Calculated properties

ζ′-Ag2Ga | DFT-PBEsol | atomic volume 16.3 Å³/atom